First-principles data

a-InGaZnO4 cooled at a rate of 270 × 10¹² K/s, nearest metal to an H on metal at interstitial H (charge -1) by r²SCAN ΔSCF (remark: not checked against measurements; a learned potential made the glass; without the cell's charged background, about 0.2 eV higher per unit of positive charge; some sites include a lasting rearrangement of the glass; most sites probably have a lower form) -> lower end of the range of In 3d binding-energy shifts ΔEb at 6 In sites (zero at the In mean of the film without defects) -0.63 eV, In 3d BE shift vs. the defect-free film's In mean (highest of 6 sites occupied by In) 0.22 eV